First-principles data

Q: What does r2SCAN meta-GGA give for BaWS4 (space group I41/a)?
A: The optical dielectric constant calculated with r2SCAN is 5.13.

Q: What does r2SCAN meta-GGA give for tetragonal Cu2InGaS4 (space group I-42m, tetragonal)?
A: The optical dielectric constant calculated with r2SCAN is 7.92.